DFT results

We ran DFT-PBEsol on a (001) slab of TaNiB (Cmcm) (9.1 Å film) (remark: doubtful) and found that its density of states N(E) averaged over approximately E_F ± 0.2 eV is 0.639 states/eV per atom. When a (110) film of Sr2Au2Bi (about 14 Å thick (on the ordered crystal's own axes), with La for the outermost Sr) is calculated with DFT-HSE06, the density of states N(E) averaged over approximately E_F ± 0.2 eV is 0.372 states/eV per atom. When a (10-10) slab of CrRh5 (P-62m) (16.0 Å film) is calculated with vdW-DF3-opt2, the density of states N(E) averaged over approximately E_F ± 0.2 eV is 1.400 states/eV per atom. When a (110)-oriented film of CaMgAuIn (about 12 Å thick (on the ordered crystal's own axes), with Cd for the outermost In) is calculated with DFT-HSE06 (remark: doubtful), the density of states N(E) averaged over approximately E_F ± 0.2 eV is 0.489 states/eV per atom. We ran DFT-HSE06 on ScHfIrPd (F-43m) and found that its density of states N(E) averaged over approximately E_F ± 0.2 eV is 0.408 states/eV per atom and its average v_F is 6.138 10⁵ m/s. We ran HSE12 on a (100) film of FeRh2Ge (about 8 Å thick (on the ordered crystal's own axes), with Mn for the outermost Fe) and found that its density of states N(E) averaged over approximately E_F ± 0.2 eV is 0.315 states/eV per atom, its spin polarization around the Fermi energy is 0.55 % and its maximum local spin moment is 4.528 Bohr magnetons. When a (010) slab of SrMgAu (Pnma) (8.9 Å film) is calculated with DFT-r2SCAN (remark: doubtful), the density of states N(E) averaged over approximately E_F ± 0.2 eV is 0.528 states/eV per atom. We ran DFT-r2SCAN on the (11-20) surface of RuRhCoAl (P3m1) (4.1 Å film) and found that its density of states N(E) averaged over approximately E_F ± 0.2 eV is 0.745 states/eV per atom, its spin polarization around the Fermi energy is -30.08 % and its maximum local spin moment is 2.216 Bohr magnetons. When the (110) surface of LaAuCuGa2 (P4/nmm) (6.5 Å film) is calculated with DFT-PBEsol, the density of states N(E) averaged over approximately E_F ± 0.2 eV is 0.844 states/eV per atom. When the (100) surface of Sr2Pt2Al3 (C2/m) (9.7 Å film) is calculated with DFT-PBEsol, the density of states N(E) averaged over approximately E_F ± 0.2 eV is 0.570 states/eV per atom. When a (100) slab of Mg2ScCu (I4/mmm) (11.1 Å film) is calculated with WC (remark: doubtful), the density of states N(E) averaged over approximately E_F ± 0.2 eV is 0.698 states/eV per atom. We ran DFT-r2SCAN on a (101) slab of Ta5RhPt4 (P4/mmm) (8.3 Å film) and found that its density of states N(E) averaged over approximately E_F ± 0.2 eV is 0.891 states/eV per atom. We ran DFT (LDA) on Fe2AlSi (P4/mmm) and found that its density of states N(E) averaged over approximately E_F ± 0.2 eV is 0.867 states/eV per atom and its average v_F is 2.859 10⁵ m/s. We ran r2SCAN+SOC on the (001) surface of Sc2Hf2N3 (C2/m) (10.8 Å film) and found that its density of states N(E) averaged over approximately E_F ± 0.2 eV is 0.386 states/eV per atom. We ran r2SCAN+SOC on the (10-10) surface of Rh2Au3Zn4 (P-3m1) (11.1 Å film) and found that its density of states N(E) averaged over approximately E_F ± 0.2 eV is 0.372 states/eV per atom. When a (11-20) slab of Mn6CN2 (P-31m) (7.1 Å film) is calculated with DFT-HSE06, the density of states N(E) averaged over approximately E_F ± 0.2 eV is 0.196 states/eV per atom, the spin polarization around the Fermi energy is 28.99 % and the maximum local spin moment is 3.464 Bohr magnetons. When a (010) slab of Mo3GeSi5 (Imm2) (9.6 Å film) is calculated with DFT-PBEsol, the density of states N(E) averaged over approximately E_F ± 0.2 eV is 0.533 states/eV per atom. When a (100) slab of Co2Zn2Ga (P4/mbm) (8.8 Å film) is calculated with AM05, the density of states N(E) averaged over approximately E_F ± 0.2 eV is 0.760 states/eV per atom, the spin polarization around the Fermi energy is -48.44 % and the maximum local spin moment is 1.237 Bohr magnetons. When a (010) slab of TiMo (Pmmn) (6.7 Å film) is calculated with DFT-PBEsol, the density of states N(E) averaged over approximately E_F ± 0.2 eV is 1.331 states/eV per atom. When a (100) slab of Au2CuSn3 (C2/m) (13.0 Å film) is calculated with DFT-HSE06, the density of states N(E) averaged over approximately E_F ± 0.2 eV is 0.312 states/eV per atom. We ran DFT-HSE06 on a (11-20) slab of Ta3Ru4Al (R-3m) (6.6 Å film) and found that its density of states N(E) averaged over approximately E_F ± 0.2 eV is 0.394 states/eV per atom. We ran v2-sregTM on the (101) surface of Sr2Ag (I4/mcm) (7.9 Å film) and found that its density of states N(E) averaged over approximately E_F ± 0.2 eV is 0.761 states/eV per atom. When a (10-10)-oriented film of MgY3N (about 8 Å thick ({211} on the underlying cubic axes)) is calculated with vdW-DF-cx, the density of states N(E) averaged over approximately E_F ± 0.2 eV is 0.944 states/eV per atom. When the (11-20) surface of Ti2NbAl3 (P-3m1) (9.0 Å film) is calculated with DFT-PBEsol, the density of states N(E) averaged over approximately E_F ± 0.2 eV is 0.886 states/eV per atom.